DFT results

[rVV10] C₁₃H₁₀N₄Te₅ in C2 (remark: doubtful): me* = 3.55 m_0
[r2SCAN+D3(BJ)-ATM] CaMgV₂O₇ in C2: me* = 2.73 m_0
[DFT-r2SCAN] InGaO₃ in P6₁, -3% uniaxial strain along [0001], other dimensions held: me* = 0.33 m_0
[revTPSS] Pb₂Cd₂SnSe₅ in P1̄: me* = 0.29 m_0
[r2SCAN+D3(BJ)] C7Cl5N in Pc: me* = 2.65 m_0
[optPBE-vdW] Pb₃S₂Te in C2/c (remark: doubtful): me* = 0.16 m_0
[TASK] Sc₂Te₃ in R3̄c (remark: doubtful): me* = 1.11 m_0
[DFT-r2SCAN] CaAg2GeS3Se in P21, on the lattice of SrAg2GeS3Se: me* = 0.49 m_0
[r2SCAN+D3(BJ)-ATM] K₃Na₂AuO₂Te in P4̄m2: me* = 1.02 m_0
[HSE06+D3(BJ)] C₆Al₂Cl₁₀N₂S₄ in P1̄ (remark: doubtful): me* = 2.29 m_0
[DFT-PBEsol] Ba3HfMn2O9 in P-3m1, +4.5% shear strain between [0001] and [11-20] (remark: doubtful): me* = 0.60 m_0
[DFT-r2SCAN] SiO₂ in P2₁/c: me* = 0.51 m_0; vs expt.: SiO2 (amorphous): electron mass = 0.5 m_e (film, tunnelling effective mass, thermally grown thin oxide, Fowler-Nordheim tunnelling)
[DFT-PBEsol] NaMgScI6 in P312 (remark: doubtful): me* = 1.46 m_0
[r2SCAN+rVV10] ordered PbS₀.₇₅Se₀.₂₅ in Amm2: me* = 0.24 m_0
[DFT-r2SCAN] Cs₂UO₄ in Cmmm (remark: doubtful): me* = 6.43 m_0
[GFN1-xTB (tight binding)] B5AlN4P2 in R3: me* = 0.66 m_0
[PBEsol+D3] K₂SI₃Br₃ in Fmm2: me* = 0.29 m_0
[DFT (LDA)] C₃₂H₃₄N₂O₂S₂ in P1̄, at 3 GPa (remark: doubtful): me* = 1.34 m_0
[r2SCAN+D3(BJ)] C₁₄H₁₂O₈S₄ in P1̄, -1% uniaxial strain along [001] (remark: doubtful): me* = 3.11 m_0
[r2SCAN-L] ZnCdTe2 in P-4m2, +3% uniaxial strain along [110], other dimensions held: me* = 0.09 m_0
[r2SCAN+D3(BJ)] CTe₂ in R3̄m: me* = 0.85 m_0
[DFT-r2SCAN] Ca₂Nb₂O₇ in C2/m, +2% biaxial strain in the (001) plane (remark: doubtful): me* = 2.28 m_0
[GLLB-SC] BaCaCdP₂ in Cmc2₁: me* = 0.38 m_0
[DFT-r2SCAN] NaAuO2 in Cmcm, +3% uniaxial strain along [010]: me* = 0.75 m_0
[HSE06+D3(BJ)] C₄H₁₀N₂O₄ in Pccn, -1% biaxial strain in the (010) plane: me* = 2.95 m_0
[DFT-r2SCAN] Pb₂Cd₄Se₃Te₃ in Cm, at 1.5 GPa: me* = 0.41 m_0
[DFT-r2SCAN] beta-TeO₃: me* = 0.52 m_0
[DFT-HSE06] Mn₃CdO₄ in R3̄m: me* = 0.27 m_0
[r2SCAN+rVV10] Hf₄Se₂TeS₅ in Cm: me* = 0.42 m_0
[DFT-r2SCAN] IrTeBr in P3m1: me* = 1.03 m_0
[revTPSS] AlBN₂ in Pmm2, at 6 GPa: me* = 0.58 m_0
[DFT-PBEsol] B₆As₅Sb in Cm, -2% biaxial strain in the (001) plane: me* = 0.30 m_0